- ZnLiNaO$_2$ (P3m1): DFT-r2SCAN (remark: or more) electrons' distance to the next band at their edge 5.00 eV, electrons' least distance to the next band, among the states near their edge 5.00 eV